DFT results

Calculations on a C atom (in C5MoO5; bonded to O and Mo; C-O 1.13 Å, C-Mo 2.08 Å) of reacted Mo(CO)6 (split into C5MoO5 (on Ir and O) and CO (on Ir)) on O-covered Ir(111) (0.25 ML, fcc sites, 2×2) (at a coverage of 0.98/nm²) with r2SCAN+rVV10 (remark: other products may be lower) yield a vertical distance above the highest heavy atom of the adsorbate-free surface of 3.3 Å.

Calculations on the bound vacancy–iodine pair in cubic rhodium metal (space group Fm3̄m) (equilibrium vacancies, 1 bar HI + 1 bar H₂, compound formation excluded) with RPBE on rescaled r2SCAN geometries (remark: not checked against measurements) yield a log₁₀ solubility of I (I/host atomic ratio) at 100 °C of -41.7, a log₁₀ solubility of I (I/host atomic ratio) at 400 °C of -25.3 and a log₁₀ solubility of I (I/host atomic ratio) at 800 °C of -17.7.

With LDA, we obtain for wurtzite AlN with Si on 6.25% of the cation sites and compensating vacancies on 2.08% of the cation sites ((0001) film at +2% biaxial strain, one quasi-random Al44Si3N48 cell, single domain) (remark: the same calculation in r2SCAN+rVV10 missed its lab check) a clamped-film piezoelectric coefficient d33,f along the film normal of 7.02 pm/V.

With ωB97M-V//PBE0-D3(BJ), we obtain for the gas-phase reaction Ru(acac)2(cod) → Ru(acac)(cod) + acac (acac: acetylacetonato, cod: 1,5-cyclooctadiene) (remark: not checked against measurements) a reaction enthalpy for bond cleavage at 298 K of 291.3 kJ/mol, a Δ_rG (298 K, 1 bar) of 220 kJ/mol, a Δ_rG (500 K, 1 bar) of 170 kJ/mol and a Δ_rG (700 K, 1 bar) of 121 kJ/mol.

With rev-vdW-DF2, we obtain for CCHCHCO* → CHCHC* + CO* on Ru(0001) (remark: the saddle is mainly another motion than the bond's breaking) a TS bond distance of the cleaving C–C bond of 1.52 Å, an imaginary frequency of the transition state (magnitude, rigid slab) of 44 cm^-1, a total net Bader charge of the adsorbed species in the TS geometry of -0.82 e and a zero-point energy correction to the forward activation energy of -0.03 eV.

Calculations on the aqueous [Mg(C₂H₃O₂)(H₂O)₅]⁺ ion (octahedral, singlet, ligand bound by 1 carboxyl O; ligand, in any protonation state: acetate) with ωB97M-V/SMD//B3LYP-D4 with no outer waters yield a HOMO eigenvalue of -10.234 eV, an E_LUMO (possibly a diffuse state) of 0.463 eV, a solvation free energy (continuum model) of -345.3 kJ/mol and a dipole moment relative to the centre of mass of 14.81 D.

Calculations on a Zn atom (neighbours O at 1.90, 1.91 and 2.03 Å; H at 1.80 Å; nearest metal Ga at 3.07 Å; 1.8 Å from the defect) at an O vacancy holding one H (charge +1; as H on metal; the missing O was bonded to 1 In, 1 Ga and 1 Zn; nearest metals Zn at 1.9 Å, Ga at 2.0 Å, In at 2.2 Å, Ga at 2.6 Å and Ga at 2.9 Å) in amorphous InGaZnO4 with LAK on r2SCAN geometries (remark: such values missed their lab check; a learned potential made the glass) yield a ⁶⁷Zn C_Q of 19.6 MHz and a quadrupolar asymmetry of 0.83.

With r2SCAN+rVV10//rev-vdW-DF2, we obtain for Ru(chd)(CO)3 adsorbed on Al-terminated RuAl(100) precovered with 4.3 C2H5 per nm² (1.61 nm² cell, chd: 1,3-cyclohexadiene) (remark: the same calculation in rev-vdW-DF2 missed its lab check on clean surfaces) an E_ad (negative = bound) of -0.82 eV and a change in adsorbate binding energy from the clean surface (positive = weakened, negative = strengthened) of 0.36 eV.

Calculations on the formation of MoH(BH₂O)Cl₃ from MoOCl₃ and BH₃ via gas-phase addition with r2SCAN-D4//ωB97X-D3(BJ) (ωB97X-V for some structures) (remark: not checked against measurements) yield a molar reaction enthalpy Δ_rH at T = 298 K of -82.7 kJ/mol.

With scalar-relativistic r2SCAN, we obtain for the Mn–Mn pair (neutral atoms, isolated) (spin-polarized (unrestricted), lowest state found) a N↑ − N↓ at 0.8 Å separation of 2, a N↑ − N↓ at 0.9 Å separation of 2, a N↑ − N↓ at 1 Å separation of 2, a N↑ − N↓ at 1.1 Å separation of 2, a N↑ − N↓ at 1.2 Å separation of 2 and a N↑ − N↓ at 1.3 Å separation of 2.

With transition-state theory on ωB97M-V//r2SCAN+rVV10, we obtain for the reaction Ru(cymene)(chd) → Ru(cymene)* + chd (Ru(cymene)(chd) = (1,3-cyclohexadiene)(p-cymene)ruthenium) on β-Si3N4(0001) with 6.0 OH and 6.0 NH per nm² (1.50 nm² cell, gas at 10 Pa) (remark: r2SCAN+rVV10 missed its lab check on sticking probabilities; a lower path may exist; from a constrained structure, not a true saddle; the slab has a lower form; with estimated vibrations) a log10 of net reaction events per site per second at 150 °C, disregarding competing reactions of -31.0, a log10 of net reaction events per site per second at 250 °C, disregarding competing reactions of -25.4, a log10 of net reaction events per site per second at 350 °C, disregarding competing reactions of -21.6 and a log10 of net reaction events per site per second at 450 °C, disregarding competing reactions of -18.8.

Calculations on the rearranged bare (010) surface of β-Ga₂O₃ after chlorine replaces 0.7 oxygen atoms per square nanometer in a ratio of 2 Cl to one O (surface unit cell of 1.37 nm²) with r2SCAN+rVV10 (remark: a rebuilt layer, which a real surface needn't reach) yield an initial mean Bader charge of surface Ga later bonded to 1 added Cl of 1.92 e, an average Bader charge on surface Ga atoms with 1 added Cl, after surface modification of 1.90 e, an average initial length of the Ga–O back bonds left unbroken by the modification, for surface Ga atoms that bond to 1 added Cl of 1.964 Å and a post-modification average Ga–O back-bond distance (unbroken bonds) at surface Ga sites with 1 added Cl of 1.893 Å.

With ωB97X-D3(BJ), we obtain for gaseous MoCl(CO) (name: carbonylchloromolybdenum) a ZPE of 0.231 eV, a lowest harmonic vibrational wavenumber of 63 cm^-1 and a max. harmonic vib. freq. of 2138 cm^-1.

With rev-vdW-DF2, we obtain for migration of the B atom deeper into Ta at its (110) surface (1.6 × 10¹⁴ B atoms/cm², from the preferred adsorption site to the preferred site up to 2.15 Å below the surface) (remark: not checked against measurements) an overall barrier height excluding zero-point energy of 0.97 eV, a zero-point energy correction to the barrier of -0.01 eV and a rate prefactor ν at 300 °C of 5.9e+12 s⁻¹.

With rev-vdW-DF2, we obtain for SiClN(C(CH₃)(NCH(CH₃)₂))(CH(CH₃)₂)* → iPr-amd* + SiCl* on the Ni/Si-terminated NiSi(111) surface (iPr-amd: N,N'-diisopropylacetamidinate) (remark: not checked against measurements; the surface itself rearranges) a Δ_rE for separately adsorbed species of -0.72 eV.

With PBE0-D3(BJ)//ωB97X-D3(BJ), we obtain for the gas-phase dissociative ionization e⁻ + Ru(allyl)I(CO) → Ru(allyl)I + CO⁺ + 2 e⁻ (remark: not checked against measurements) a thermochemical threshold at 0 K of 16.12 eV.

Calculations on hexagonal Lu₅Pb₃ (space group P6₃/mcm) (relaxed using the r2SCAN functional) with PBEsol yield a ballistic conductance per unit area across the (0001) plane of 0.219 ×10¹⁵ S/m², a ballistic conductance per unit area across the (101̄0) plane of 0.162 ×10¹⁵ S/m², a ballistic conductance per unit area across the (112̄0) plane of 0.165 ×10¹⁵ S/m² and a ballistic conductance per unit area across the (101̄1) plane of 0.202 ×10¹⁵ S/m².

Calculations on Al on the Si site at the (112)[11̄0] symmetric tilt grain boundary in C11b MoSi₂ (solute concentration at the boundary of 1 atom/0.82 nm²) with RPBE (remark: not checked against measurements) yield a ΔW_sep per solute atom (Rice-Wang), solute at the most stable site of either fracture surface, negative for embrittlement of 0.23 eV.

With r2SCAN, we obtain for NbN (space group Fm-3m) (in tension along [110], other stresses relaxed) (remark: in r2SCAN the structure is unstable, or nearly so, even before it's strained) a bond distance r_Nb–N (bond with the largest elongation, ε_tensile = 0%) of 2.206 Å, a bond distance r_Nb–N (bond with the largest elongation, ε_tensile = 1%) of 2.209 Å, a bond distance r_Nb–N (bond with the largest elongation, ε_tensile = 2.5%) of 2.216 Å, a bond distance r_Nb–N (bond with the largest elongation, ε_tensile = 5%) of 2.229 Å, a bond distance r_Nb–N (bond with the largest elongation, ε_tensile = 6.2%) of 2.235 Å and a bond distance r_Nb–N (bond with the largest elongation, ε_tensile = 6.6%) of 2.237 Å.

Calculations on an isolated C⁰–N⁰ atom pair (lowest-energy state found, zero impact parameter, as a function of c.m. collision energy) with scalar-relativistic LDA (remark: not checked against measurements) yield a classical turning point at 1 eV of 0.860 Å, a classical turning point at 3 eV of 0.841 Å, a classical turning point at 10 eV of 0.788 Å, a classical turning point at 30 eV of 0.694 Å, a classical turning point at 100 eV of 0.538 Å and a classical turning point at 300 eV of 0.3558 Å.

With rev-vdW-DF2 on r2SCAN+rVV10 geometries, we obtain for one Au atom on substrate-free monolayer 1H-MoTe₂ with one vacant Mo site (remark: the same calculation in r2SCAN+rVV10 missed its lab check) an E_b at the lowest-energy site, relative to the free atom (positive = bound) of 3.77 eV, a transition-state energy for penetration relative to the free atom of -1.74 eV, an energy relative to an adatom on the pristine sheet at its deepest site of -2.51 eV and an energy difference between the penetration transition state and an adatom on the pristine sheet, positive if the transition state is higher of -0.48 eV.

Calculations on the reaction Hacac → acac* + H* (by O-H scission; Hacac = acetylacetone (enol)) on bare C54-TiSi2(001) (1.57 nm² cell) with rev-vdW-DF2//r2SCAN+rVV10 (remark: r2SCAN+rVV10 missed its lab check on barriers; its electronic state is in doubt; other bonds change too; the slab has a lower form) yield a transition-state energy relative to the adsorbed state of 0.86 eV and a saddle-point energy relative to the isolated reactants of -1.43 eV.

Calculations on the reactant complex of the gas-phase silylation YCl3 + SiH4 → Y(SiH3)Cl2 + HCl (singlet) with ωB97X-D3(BJ) yield a S_rel (298 K, 1 bar, separated reactants as zero) of -119.5 J/(mol K) and a net Hirshfeld charge on the first reactant moiety of -0.22 e.

With r2SCAN, we obtain for a Zn atom (bonded to 4 O; to 5 O without the defect; 3.46 Å from the defect) at an O vacancy holding two H (charge +2; as one H on metal and a hydroxyl; the missing O was bonded to 1 In, 1 Ga and 2 Zn; nearest metals Ga at 1.8 Å, Zn at 2.1 Å, In at 2.5 Å, Zn at 2.9 Å and Zn at 3.5 Å) in amorphous In-Ga-Zn oxide (In:Ga:Zn = 4:2:3) (remark: such values missed their lab check; a learned potential made the glass) a ⁶⁷Zn C_Q of 11.3 MHz and a quadrupolar asymmetry of 0.55.

With HSE06, we obtain for oxygen vacancy in Pt(111)/a-Al₂O₃/Pt(111) stack (in a-Al₂O₃, 3.2 Å from the outermost atomic plane of the electrode at interface 1, coordinated by 3 Al, 9.9×10¹³ cm⁻²) (remark: one site in one model; the defect moves or rebonds away from this site; run without spin) a number of electrons transferred from the defect to the electrode (Bader) of 1.23.

Calculations on 4H-SiC (P63mc) with Sb on 1.56% of the Si sites (7.6×10²⁰ cm⁻³) (periodic array of neutral dopants, site beside 4 C (hexagonal), at the undoped r2SCAN lattice, site symmetry 3m, no spin-orbit coupling) with LAK on r2SCAN geometries (remark: not checked against measurements; another form is close in energy, and other methods may prefer it) yield a height of the Fermi level above the conduction band bottom in the undoped crystal with the same free-electron density and a uniform neutralising background of 0.285 eV.

With HSE06 on r2SCAN geometries, we obtain for an O atom (bonded to 3 In; 3.68 Å from the defect) at an O vacancy holding two H (charge +2; as one H on metal and a hydroxyl; the missing O was bonded to 3 In and 1 Zn; nearest metals Zn at 1.8 Å, In at 2.1 Å, In at 2.4 Å, In at 2.4 Å and Ga at 3.8 Å) in amorphous In-Ga-Zn oxide (In:Ga:Zn = 2:1:1) (remark: such values missed their lab check; a learned potential made the glass) a C_Q(¹⁷O) of 3.60 MHz.

Calculations on the cleavage of the Si–H bond in the Si(GeH₃)₃–H cluster model of SiGe by OH⁻ in aqueous solution (extra explicit waters: 3, etchant: 1 M, mechanism: associative) with PBE0-D3(BJ)/SMD//B3LYP-D4 (remark: this method missed its lab check) yield a free energy of activation ΔG_act (25 °C, max. rise from reactants or any prior minimum) of 78.2 kJ/mol and a per-bond log10 TST rate (rate in s⁻¹) for 1 M etchant at T = 25 °C of -0.9.

Calculations on Siᵢ in alpha-quartz silicon dioxide (space group P3₂21) (charge +2, C1 symmetry, local vibrational mode: the highest of 3 found about its light atoms, mostly of atoms other than the defect's Si, in a phonon gap) with r2SCAN (remark: its lab check passed, but had no case like this; further local modes may be missing) yield a change in harmonic wavenumber when the defect's silicon-28 atom is replaced by silicon-30 of -1.9 cm^-1.

Calculations on a Zn atom (bonded to 4 O; 3.48 Å from the defect) at an O vacancy (charge 0; the missing O was bonded to 2 In and 1 Ga; nearest metals Ga at 1.5 Å, In at 1.8 Å, Zn at 3.2 Å, In at 3.3 Å and Zn at 3.4 Å) in amorphous In-Ga-Zn-O (In:Ga:Zn = 5:1:6) with HSE06 on r2SCAN geometries (remark: such values missed their lab check; a learned potential made the glass; includes a lasting rearrangement of the glass) yield a ⁶⁷Zn C_Q of -21.3 MHz.

Calculations on gaseous RuFCl2⁺ (triplet, cation of: dichlorofluororuthenium) with ωB97M-V//ωB97X-D3(BJ) (remark: the singlet is spin-contaminated, so the true gap is probably about twice this; a ground state's spin is unsure) yield a singlet–triplet splitting ΔE_ST (singlet minus triplet, no ZPE) of 0.35 eV.

With r2SCAN+rVV10, we obtain for Gd- and Ta-codoped o-ZrO₂ (Pca2₁), Gd at 6.25% and Ta at 6.25% of the cation sublattice (cell and ions relaxed to zero stress, single Zr₂₈Gd₂Ta₂O₆₄ SQS cell, single-domain state, 1 along the long axis, 3 along P measured from the fluorite phase) a clamped-ion contribution to the piezoelectric constant e33 of 0.66 C/m2, an ionic contribution to the piezoelectric coefficient e33 of -2.42 C/m2 and a clamped-ion elastic stiffness constant c33 of 421 GPa.